Computed values

Task: estimate the r2SCAN result for an N dangling bond (backed by two Si) with added Cl near the interface of nitrided SiO2 on Si(001) (2.0 Å into the amorphous SiO2 from interface 2) (remark: one site in one model; the site was built around H, so may be tight; a lower structure may be missing; not checked against measurements).
Answer: passivation energy E_pass vs. molecular Cl2 (EF = Ev + Eg/2 of Si, exothermic if negative) 0.71 eV and passivation reaction energy ΔEr (products minus reactants, HCl source, 1/2 H2 by-product, EF at mid-gap of Si) 1.68 eV

Task: estimate the r2SCAN result for an O vacancy with added Cl near the interface of orthorhombic Hf0.5Zr0.5O2(100) on amorphous Al2O3 (0.0 Å into the amorphous Al2O3 from interface 1) (remark: one site in one model; a lower structure may be missing; not checked against measurements).
Answer: reaction energy of passivation, atoms exchanged with Cl2 molecules (negative if exothermic), EF at gap center of orthorhombic Hf0.5Zr0.5O2 -0.55 eV and passivation reaction energy (negative if exothermic) from HCl, releasing 1/2 H2 (Fermi level at mid-gap of orthorhombic Hf0.5Zr0.5O2) 0.41 eV

Task: estimate the HSE06 result for V_O–Cl complex near the a-SiO2/a-InGaZnO4 interface (5.6 Å into the amorphous SiO2 from interface 1) (remark: one site in one model; a lower state of another sort isn't counted; not checked against measurements).
Answer: reaction energy for defect passivation using Cl2 molecules as source or sink of atoms, Fermi level at the middle of the amorphous InGaZnO4 band gap (exothermic negative) -1.25 eV and defect passivation energy using HCl precursor, 1/2 H2 released, mid-gap Fermi level of amorphous InGaZnO4 (negative = energy released) -0.27 eV

Q: What does HISS give for a Si dangling bond (backed by three Si, a centre of the Pb family) with added Cl near the interface of SiO2 on Si0.75Ge0.25(110) strained to Si (0.8 Å into the Si0.75Ge0.25 from interface 2) (remark: one site in one model; the site was built around H, so may be tight; a lower structure may be missing; not checked against measurements)?
A: The passivation reaction energy relative to Cl2 molecules, with the Fermi level at Si0.75Ge0.25 midgap (negative if exothermic) is -1.79 eV and the passivation reaction energy (negative if exothermic) from HCl, releasing 1/2 H2, Fermi level at mid-gap of Si0.75Ge0.25 is -0.77 eV.